First-principles data

crystal  system  functional  remark  areal density of contacts from the film's Sc to the electrode's Ti [per nm²]  shortest length of contacts from the film's Sc to the electrode's Ti [Å]  mean length of contacts from the film's Sc to the electrode's Ti [Å]
wurtzite-type Al$_{0.67}$Sc$_{0.33}$N(0001) capacitor with Ti-terminated TiN(111) electrodes at zero bias  8 cation planes thick, ordered alloy with zigzag chains of the rarer cation, at +1% biaxial strain, rock-salt TiN strained to fit the film, abrupt single-domain model, at the interface that the polarization points away from  r2SCAN+rVV10  not checked against measurements  14.2  2.68  3.18